Computed values

SiC (silicon carbide), interstitial Sb (Sb_i) diffusion, 4H, +3 charge state by HSE06 (remark: this method missed its lab check) => energy barrier for diffusion within the (0 0 1) plane 3.90 eV
GeO2 (germanium dioxide) [P4_2/mnm, tetragonal], interstitial Cu (Cu_i) diffusion, rutile, +2 charge state, unpaired electrons: 1 by r2SCAN => E_mig along [0 0 1] 0.40 eV, activation barrier for 3D migration (upper bound) 2.27 eV
HfO2 (hafnium oxide) [P2_1/c, monoclinic], interstitial Zr (Zr_i) diffusion, monoclinic, +2 charge state by r2SCAN => E_mig along [1 0 1] 2.36 eV, two-dimensional migration barrier ΔE_m in the (0 1 0) plane (upper limit) 2.53 eV, activation barrier for 3D migration (upper bound) 2.63 eV
BN (boron nitride), interstitial Al (Al_i) diffusion, zinc-blende, +3 charge state by RPA+ on r2SCAN's orbitals (remark: this method missed its lab check) => barrier to long-range migration in 3D 2.67 eV